{"formula": "Sb2Te3 (antimony telluride)", "sg": "P-3m1", "case": "2D sheet, thickness of 2 layers", "xc": "optB88-vdW", "cleavage energy E_cl [J m-2]": 0.3}
{"formula": "Ti2MnTe6", "sg": "C2/m", "case": "sheet, 1 layer", "xc": "rVV10", "cleavage energy E_cl [J m-2]": 0.4}
{"formula": "AuCoF6", "sg": "P-1", "case": "2D sheet, thickness of 3 layers", "xc": "r2SCAN+rVV10", "cleavage energy E_cl [J m-2]": 0.4}
{"formula": "CaGe2P2", "sg": "R-3m", "case": "2D sheet, thickness of 2 layers", "xc": "rVV10", "cleavage energy E_cl [J m-2]": 0.7}